GGA-PBEsol gives the (001) surface of Ca2 O5 W1 (C2) (film thickness 10.7 Å) a valence band maximum below the vacuum level of 5.36 eV.
vdW-DF-cx predicts that the (110) surface of In2 O7 V2 (C2/m) (film thickness 10.3 Å) has a valence band maximum below the vacuum level of 5.57 eV.
GGA-PBEsol predicts that the (010) surface of La2 O6 Sc1 Y1 (P2_1/c) (film thickness 5.9 Å) has a valence band maximum below the vacuum level of 5.31 eV.
rev-vdW-DF2 gives a nanosheet of GeI2 (germanium(II) iodide) (P6_3mc) (1 ML) a valence band maximum below the vacuum level of 5.88 eV.